Calculated properties

Calculations on Pd₁₅SeTe₁₆ (P-3m1) with r²SCAN yield a lattice constant a of 8.414 Å and a lattice constant c of 11.53 Å.
With MS2, we obtain for K substituting for Ba in Ba2Mg17 (R-3m) (1 in 4) (remark: doubtful: it includes the strain energy of another functional's geometry) a substitution energy of 1.37 eV.
Calculations on Nb substituting for Ge in LiNbO3-type ZnGeO3 (R3c) (1 in 8) with r²SCAN yield a substitution energy of -2.20 eV.
With MS-B86bl, we obtain for the (001) thenardite-type Cd₂SiO₄ surface (d_slab = 11.8 Å) (remark: doubtful: it includes the strain energy of another functional's geometry) a surface energy of 0.67 J/m².
With r²SCAN+rVV10, we obtain for Ti at the Pt position in sudovikovite (PtSe₂) (1/9 substitution) (remark: doubtful: it includes the strain energy of another functional's geometry) a substitution energy of -1.91 eV.
With GGA-PBEsol, we obtain for Mg at the In position in In₂Pd₉La (P4/mmm) (1/4 substitution) a density of states within about 0.4 eV of the Fermi level of 0.704 states/eV per atom.
Calculations on Al₄BaS₇ (Pmn2₁) with r²SCAN+rVV10 yield a computed widest gap near the Fermi level of 3.458 eV and a computed gap between filled and empty levels of 3.458 eV.
With OFR2, we obtain for Al₃Sb₂As (Cmcm) a volume of 21.4 Å³ per atom.
Calculations on the (110) B2 RuV surface (Pm-3m) (d_slab = 10.5 Å) with HSE12s yield a work function of 4.64 eV.
With HSE12s, we obtain for Cd at the Sn position (9-fold site) in Sn₃In₂Ba₃ (Cmcm) (doped with 16.7% cadmium) a density of states within about 0.4 eV of the Fermi level of 0.359 states/eV per atom.
Calculations on Zn₅Pd₄Hf (P4/mmm) with PET-MAD-S 1.6 (machine-learned potential) (remark: without LO-TO splitting) yield a highest zone-center phonon of 200 cm⁻¹.
Calculations on Cu at the In position in InPd₃ (Pm-3m) (doped with 25% copper) with DFT-LDA yield a density of states within about 0.4 eV of the Fermi level of 0.892 states/eV per atom.